{"compound": "SrCd2", "space_group": "P63/mmc", "method": "isotropic Eliashberg theory in PBEsol", "Tc (isotropic Migdal–Eliashberg) [K]": 0.2}
{"compound": "ZrZnGa2", "space_group": "P4/mmm", "method": "isotropic Eliashberg theory in PBEsol", "Tc (isotropic Migdal–Eliashberg) [K]": 0.0}
{"compound": "Ru₃NbY₂", "space_group": "No. 123", "method": "isotropic Eliashberg theory in PBEsol", "Tc (isotropic Migdal–Eliashberg) [K]": 0.0}
{"compound": "RhBe", "space_group": "Pm-3m", "method": "isotropic Eliashberg theory in r²SCAN", "Tc (isotropic Migdal–Eliashberg) [K]": 0.2}
{"compound": "TlTiZrC", "space_group": "No. 164", "method": "isotropic Eliashberg theory in PBEsol", "Tc (isotropic Migdal–Eliashberg) [K]": 0.0}
{"compound": "PdSrGe₃", "space_group": "No. 107", "measured": "superconducting temperature = 1.5 K (BaNiSn3 type, polycrystal, resistivity)", "method": "isotropic Eliashberg theory in r²SCAN", "Tc (isotropic Migdal–Eliashberg) [K]": 1.2}
{"compound": "LuAu2In", "space_group": "Fm-3m", "method": "isotropic Eliashberg theory in PBEsol", "Tc (isotropic Migdal–Eliashberg) [K]": 1.2}
{"compound": "GaCuPt₄Ge", "space_group": "No. 123", "method": "isotropic Eliashberg theory in PBEsol", "Tc (isotropic Migdal–Eliashberg) [K]": 0.0}
{"compound": "Ru₂NbSc", "space_group": "No. 225", "method": "isotropic Eliashberg theory in PBEsol", "Tc (isotropic Migdal–Eliashberg) [K]": 0.0}
{"compound": "CaMg2Au", "space_group": "Cmcm", "method": "isotropic Eliashberg theory in PBEsol", "Tc (isotropic Migdal–Eliashberg) [K]": 0.0}
{"compound": "CdIn3", "space_group": "Pm-3m", "method": "isotropic Eliashberg theory in PBEsol", "Tc (isotropic Migdal–Eliashberg) [K]": 2.6}
{"compound": "Pb₃AgRb", "space_group": "No. 107", "method": "isotropic Eliashberg theory in PBEsol", "Tc (isotropic Migdal–Eliashberg) [K]": 1.0}
{"compound": "NiSrP", "space_group": "No. 187", "method": "isotropic Eliashberg theory in PBEsol", "Tc (isotropic Migdal–Eliashberg) [K]": 0.0}
{"compound": "Tc₂ReTi", "space_group": "No. 139", "method": "isotropic Eliashberg theory in PBEsol", "Tc (isotropic Migdal–Eliashberg) [K]": 9.5}
{"compound": "InNbTi₂", "space_group": "No. 225", "method": "isotropic Eliashberg theory in PBEsol", "Tc (isotropic Migdal–Eliashberg) [K]": 0.3}
{"compound": "Sn₃MgSbTe₃", "space_group": "No. 221", "method": "isotropic Eliashberg theory in PBEsol", "Tc (isotropic Migdal–Eliashberg) [K]": 0.2}
{"compound": "In₅CoLa", "space_group": "No. 123", "method": "isotropic Eliashberg theory in PBEsol", "Tc (isotropic Migdal–Eliashberg) [K]": 0.0}
{"compound": "AuTh₂", "space_group": "No. 140", "measured": "superconducting temperature = 3.08 K", "method": "isotropic Eliashberg theory in PBEsol", "Tc (isotropic Migdal–Eliashberg) [K]": 3.4}
{"compound": "Pd₂SrKH₄", "space_group": "No. 123", "method": "isotropic Eliashberg theory in PBEsol", "Tc (isotropic Migdal–Eliashberg) [K]": 0.0}
{"compound": "ZnCuSb", "space_group": "No. 216", "method": "isotropic Eliashberg theory in PBEsol", "Tc (isotropic Migdal–Eliashberg) [K]": 0.3}
{"compound": "Y₂B₃C₂", "space_group": "No. 65", "method": "isotropic Eliashberg theory in r²SCAN", "Tc (isotropic Migdal–Eliashberg) [K]": 3.6}
{"compound": "AlCa₂SiH₂", "space_group": "No. 160", "method": "isotropic Eliashberg theory in r²SCAN", "Tc (isotropic Migdal–Eliashberg) [K]": 0.0}
{"compound": "ZnTcMo", "space_group": "No. 107", "method": "isotropic Eliashberg theory in PBEsol", "Tc (isotropic Migdal–Eliashberg) [K]": 12.1}
{"compound": "ThSi", "space_group": "Pnma", "method": "isotropic Eliashberg theory in PBEsol", "Tc (isotropic Migdal–Eliashberg) [K]": 0.3}